Computed values

At the TASK on r2SCAN geometries level, Fd-3m Si with [Cd_Si] = 1.5×10²¹ cm⁻³ (3.12% of lattice sites) (periodic array of neutral dopants, at the undoped r2SCAN lattice, no spin-orbit coupling) (remark: not checked against measurements; its carriers are neither clearly free nor bound; the valence band edge is ill-defined) shows a theoretical ⟨E⟩ − E_v of the impurity band in the bandgap of 0.20 eV, a theoretical in-gap impurity band minimum (energy above the VBM) of -0.12 eV, a theoretical energy above the VBM of the top of the impurity band in the bandgap of 0.62 eV, an occupancy of the in-gap impurity band of 38 %, a Cd-projected weight of the in-gap impurity band of 18 % and a proportion of the impurity-induced gap states on the cadmium atom's nearest neighbours of 31 %.
According to LAK on r2SCAN geometries, Fd-3m Ge with [S_Ge] = 1.4×10²¹ cm⁻³ (3.12% of lattice sites) (periodic array of neutral dopants, at the undoped r2SCAN lattice, no spin-orbit coupling, conduction band edge taken at L) (remark: not checked against measurements; its carriers are neither clearly free nor bound) has a theoretical ⟨E⟩ − E_v of the impurity band in the bandgap of 0.82 eV, a theoretical in-gap impurity band minimum (energy above the VBM) of 0.13 eV, a theoretical energy above the VBM of the top of the impurity band in the bandgap of 1.08 eV, an occupancy of the in-gap impurity band of 95 %, a S-projected weight of the in-gap impurity band of 12 % and a proportion of the impurity-induced gap states on the sulfur atom's nearest neighbours of 40 %.